Simulation summary

Ba2CaAg2S4 [C2/m]; vdW-DF-C09 (remark: doubtful: it includes the strain energy of another functional's geometry); formation energy per atom -1.70 eV/atom
Y3NpH8 [Pm-3m]; LDA (remark: not the ground state); formation energy per atom -0.66 eV/atom
La2Pd6In [P-3m1]; SG4 (remark: doubtful: it includes the strain energy of another functional's geometry); formation energy per atom -0.70 eV/atom
Mg3Y3IrZn2 [P-62m]; PBEsol; formation energy per atom -0.36 eV/atom